Computed values

r2SCAN gives the (10-10) face of Nd₃YAl₄O₁₂ in R-3c a surface energy of 1.73 J/m².

HSE06+D3 predicts that cesium telluride in Pnma has a theoretical band gap of 2.79 eV.

r2SCAN gives Ti₂TaOs₂Ag₂ in I4/mmm a formation energy of -0.27 eV per atom.

HSE06+D3 predicts that AgIn₃P₂Te₂ in P-4m2 has a theoretical least direct gap of 0.88 eV, a theoretical band gap with spin-orbit coupling of 0.72 eV, a density of 5.65 g/cm³ and an energy above competing phases of 24 meV/atom.

r2SCAN predicts that Mn3Al in Fm-3m has a largest atomic moment of 3.74 μB, a magnetisation of 0.74 T, a size of the spin polarisation at Fermi level of 8 % and a lead of parallel spins over the best other order of -128 meV per magnetic atom.

r2SCAN+rVV10 gives the (1 0 0) face of La₂PtSb₂ in I-42d a surface energy of 0.88 J/m².

HSE06 gives Gd₂BeO₄ in Pnma a largest atomic moment of 6.87 μB, a magnetisation of 0.00 T and a lead of parallel spins over the best other order of -3 meV per magnetic atom.

r2SCAN predicts that the (0001) surface of SrTa2Sb2O9 in R32 has an ionization energy of 5.62 eV.

HSE06 gives Tl2MgS2 in Ibam a theoretical least direct gap of 2.07 eV.

r2SCAN predicts that the (10-11) face of Ta₄Rh₃ in P6/mmm has a surface energy of 2.59 J/m².

r2SCAN gives BeSi₅As₂ in P-4m2 a magnetic moment of 0.00 μB per atom.

r2SCAN+rVV10 gives CdZn₂Sn₃N₆ in P2₁ a density of 6.75 g/cm³, an energy above competing phases of 38 meV/atom and a cohesive energy of 3.70 eV/atom.